Formula  Space group  Method  ⟨d⟩ from the Au site to its 6 NNs [angstrom]
AuIn4  C2/m  GGA-PBEsol  2.802